First-principles data

Task: estimate the RPBE at r2SCAN's lattice result for a Si_Al center in corundum (Al2O3) (charge +1, C3 symmetry).
Answer: ⟨d(Si–O)⟩ over 3 O neighbors of the defect Si 1.770 Å

Task: estimate the RPBE at r2SCAN's lattice result for Al on Hf's site next to Si on Hf's site in HfO2 (Pca21) (charge -3, C1 symmetry).
Answer: ⟨d(Si–O)⟩ over 3 O neighbors of the defect Si 1.737 Å and defect bond length d_Al-O (shortest) 1.825 Å

Q: What does HSE06 at r2SCAN's lattice give for Si on Y's site in cubic Y2O3 (Ia-3) (charge -1, C1 symmetry)?
A: The ⟨d(Si–O)⟩ over 3 O neighbors of the defect Si is 1.699 Å.

Q: What does PBEsol at r2SCAN's lattice give for the Ti_Zr–Si_Zr pair in monoclinic ZrO2 (charge 0, C1 symmetry) (remark: the structure may be metastable in r2SCAN)?
A: The ⟨d(Si–O)⟩ over 3 O neighbors of the defect Si is 1.663 Å.